{"compound": "Hf(HBr)(NH)/HfN(100) with mixed Hf/N termination", "method": "rev-vdW-DF2", "remark": "the program warned about an electronic state; a pose with a barely broken bond is lower; some starts fell apart, so it may be short-lived", "smallest bond length between Hf of the adsorbate and N of the surface [Å]": 2.10, "minimum Hf(ads)-Hf(surf) bond distance [Å]": 3.06, "smallest bond length between N of the adsorbate and Hf of the surface [Å]": 2.11, "d_Hf–Br of the adsorbed species [Å]": 2.65, "d_Br–H of the adsorbed species [Å]": 1.66, "d_Hf–N of the adsorbed species [Å]": 1.97}